Computed values

Al2Be3Si5C8 (space group R3m, #160) by r2SCAN => average volume per atom 9.7 Å3/atom
AlF2 (aluminum difluoride) (space group Amm2, #38), spin polarisation off by r2SCAN => average volume per atom 14.1 Å3/atom
WAgCs2Cl6 (space group Fm-3m, #225) by r2SCAN+rVV10 => average volume per atom 27.2 Å3/atom
Ba2TaO3(BO3) (space group P21/m) by r2SCAN => average volume per atom 15.7 Å3/atom
CoKCl3 (space group P4/mmm, #123) by r2SCAN+rVV10 => average volume per atom 22.0 Å3/atom
OsMgPb2O6 (space group I4/m, #87) by r2SCAN => average volume per atom 12.5 Å3/atom
AlMgCsF6 (space group F-43m, #216) by r2SCAN => average volume per atom 13.9 Å3/atom
CuKBr2Cl (space group I4/mcm, #140) by r2SCAN+rVV10 => average volume per atom 25.2 Å3/atom
Fe3F10 (space group P-1, #2) by PBE => average volume per atom 14.6 Å3/atom
Sr4NaN2I3 (space group R3m, #160) by r2SCAN => average volume per atom 27.9 Å3/atom
LiSi2BN4 (space group Pc, #7) by PBE => average volume per atom 8.5 Å3/atom
Cs2TiBr6 (cesium hexabromotitanate) (space group Fm-3m, #225) by PBE => average volume per atom 37.8 Å3/atom